First-principles data

Zn₃Be₃S₅Se [P3m1], +1% biaxial strain parallel to (0001); r2SCAN; low-frequency dielectric constant 8.3
In2PbGeTe2 [Cm]; rVV10; minimum first-shell distance around Ge 2.678 Å; d_max from Ge to its first coordination shell 2.758 Å
Sn₆S₃SeTe₂ [C2/m]; AK13; calculated band-gap energy 0.18 eV
MgCd₄SeTe₄ [I-4m2]; LDA; formation energy from the elements -0.48 eV atom⁻¹
Zn₂CdMgS₄ [P-42m]; r2SCAN; mean atomic volume 21.7 Å^3/atom
TaV3C2N2 [P3m1]; PET-OMAD-S (machine-learned potential) (remark: without LO-TO splitting); ω_max(Γ) 821 cm⁻¹
CrB-type HfAl [Cmcm]; r2SCAN; electron-phonon coupling parameter 0.424; 300 K electron mean free path 5.717 nm
ordered Ta₀.₅Nb₀.₅Mo₄ [Cmmm], +2% equibiaxial strain in (001), other strain components zero; r2SCAN; ⟨d_NN⟩ 2.746 Å; minimum first-shell distance around Nb 2.811 Å; d_max from Nb to its first coordination shell 2.846 Å
CdGeN₂ [I-42d]; HSE06; calculated minimum vertical band gap 2.038 eV
IrTaZrSi₂ [F222]; HSE06 (remark: doubtful: it relaxed to a cell whose proportions differ from the given one's by over 8%); mean atomic volume 16.6 Å^3/atom
Nb₃W₂C₅ [P-6m2], at the lattice parameters of W₂Mo₃C₅; OFR2; calculated band-gap energy 0.00 eV
CuKO [I4/mmm], +1.5% biaxial strain parallel to (001); HSE06; calculated band-gap energy 2.79 eV